Rb2CdSiSe4 (I-42m) by r2SCAN -> electronic permittivity by r2SCAN 4.56
tetragonal I3 Na1 O8 (P-4) by r2SCAN -> electronic permittivity by r2SCAN 3.75
tetragonal Al1 Hg2 Li1 Se4 (I-4) by r2SCAN -> electronic permittivity by r2SCAN 6.89
BaBi2O4 (C2/m) by r2SCAN -> electronic permittivity by r2SCAN 3.71
cubic Cd2 O4 Ti1 (Fd-3m) by r2SCAN -> electronic permittivity by r2SCAN 4.50
orthorhombic In2 O4 Sr1 (Pnma) by r2SCAN -> electronic permittivity by r2SCAN 4.18
hexagonal Ba2 Ge5 O18 Si3 (P-6) by r2SCAN -> electronic permittivity by r2SCAN 2.94
monoclinic Cd1 Cu2 S3 Se1 Ti1 (Cm) by r2SCAN -> electronic permittivity by r2SCAN 9.88
KLi2As (Pmmn) by r2SCAN -> electronic permittivity by r2SCAN 5.39
rhombohedral Li1 N1 O3 (R-3c) by r2SCAN -> electronic permittivity by r2SCAN 2.56
triclinic Ca3 La2 O12 Sb2 Sr1 (P1) by r2SCAN -> electronic permittivity by r2SCAN 3.79
CsY2CuS4 (Cmcm) by r2SCAN -> electronic permittivity by r2SCAN 5.87